DFT results

CaRuIrSi2 (I-4m2) / r2SCAN / unscreened plasma energy of free electrons 3.95 eV / least unscreened plasma energy over polarisations 3.70 eV / lowest plasmon 14.96 eV / sunlight absorbed by an opaque piece 51 % / daylight through a 10 nm film 29 % / width of hyperbolic range 0.00 eV
Pd3RuY4 (P4/mmm) / r2SCAN / unscreened plasma energy of free electrons 5.01 eV / least unscreened plasma energy over polarisations 4.67 eV / lowest plasmon 11.35 eV / plasmonic quality −ε1/ε2 at 633 nm 0.45 / sunlight absorbed by an opaque piece 39 % / daylight through a 10 nm film 39 %
GaZnCuNi (P4mm) / r2SCAN / unscreened plasma energy of free electrons 7.60 eV / lowest plasmon 14.58 eV / plasmonic quality −ε1/ε2 at 633 nm 0.59 / sunlight absorbed by an opaque piece 31 % / daylight through a 10 nm film 42 % / width of hyperbolic range 0.00 eV
IrRu3La2 (R-3m) / r2SCAN / unscreened plasma energy of free electrons 3.25 eV / least unscreened plasma energy over polarisations 2.96 eV / lowest plasmon 10.90 eV / plasmonic quality −ε1/ε2 at 633 nm 0.38 / sunlight absorbed by an opaque piece 33 % / daylight through a 10 nm film 18 %
Nb2P (Pnma) / r2SCAN / unscreened plasma energy of free electrons 4.33 eV / least unscreened plasma energy over polarisations 3.89 eV / lowest plasmon 21.24 eV / plasmonic quality −ε1/ε2 at 633 nm 0.00 / sunlight absorbed by an opaque piece 37 % / daylight through a 10 nm film 20 %
RhCaSb2 (R3m) / r2SCAN+rVV10 / unscreened plasma energy of free electrons 3.52 eV / least unscreened plasma energy over polarisations 2.68 eV / lowest plasmon 15.67 eV / sunlight absorbed by an opaque piece 51 % / daylight through a 10 nm film 31 % / width of hyperbolic range 0.00 eV
NiCuAl (Cmcm) / r2SCAN / unscreened plasma energy of free electrons 6.20 eV / least unscreened plasma energy over polarisations 5.01 eV / lowest plasmon 16.89 eV / plasmonic quality −ε1/ε2 at 633 nm 0.84 / sunlight absorbed by an opaque piece 34 % / daylight through a 10 nm film 44 %
Nb5S2 (I4/mmm) / r2SCAN+rVV10 / unscreened plasma energy of free electrons 3.92 eV / least unscreened plasma energy over polarisations 2.77 eV / lowest plasmon 21.98 eV / plasmonic quality −ε1/ε2 at 633 nm 0.16 / sunlight absorbed by an opaque piece 39 % / daylight through a 10 nm film 22 %
Al4Au4Ca (P4_2/nmc) / r2SCAN / unscreened plasma energy of free electrons 4.81 eV / least unscreened plasma energy over polarisations 3.43 eV / lowest plasmon 12.37 eV / plasmonic quality −ε1/ε2 at 633 nm 0.55 / sunlight absorbed by an opaque piece 31 % / daylight through a 10 nm film 26 %
Ag2BaGe2 (I4/mmm) / r2SCAN / unscreened plasma energy of free electrons 5.16 eV / least unscreened plasma energy over polarisations 4.63 eV / lowest plasmon 11.38 eV / sunlight absorbed by an opaque piece 48 % / daylight through a 10 nm film 37 % / width of hyperbolic range 0.00 eV
Al8Sc3Y (R3m) / r2SCAN / unscreened plasma energy of free electrons 3.77 eV / least unscreened plasma energy over polarisations 3.69 eV / lowest plasmon 14.93 eV / plasmonic quality −ε1/ε2 at 633 nm 0.01 / sunlight absorbed by an opaque piece 41 % / daylight through a 10 nm film 16 %
RuCoLa (Imma) / r2SCAN / unscreened plasma energy of free electrons 3.38 eV / least unscreened plasma energy over polarisations 2.75 eV / lowest plasmon 13.12 eV / sunlight absorbed by an opaque piece 41 % / daylight through a 10 nm film 16 % / width of hyperbolic range 0.00 eV